Computed values

TaK3Te2Se2 (Pnma) by r²SCAN+rVV10 → weighted surface energy of the Wulff shape 0.25 J/m^2, flatness of the equilibrium crystal habit 1.109, degree of elongation of the equilibrium particle shape 1.03, degree of sphericity of the equilibrium crystal habit 0.93, E_f of a 5 nm nanoparticle -1.063 eV/atom
Mg3V2O8 (Cmce) by DFT (r2SCAN) → weighted surface energy of the Wulff shape 0.968 J/m^2, fractional area of the dominant set of symmetry-equivalent faces on the Wulff polyhedron 38 %, flatness of the equilibrium crystal habit 1.01, degree of elongation of the equilibrium particle shape 1.1, degree of sphericity of the equilibrium crystal habit 0.94, E_f of a 5 nm nanoparticle -2.754 eV/atom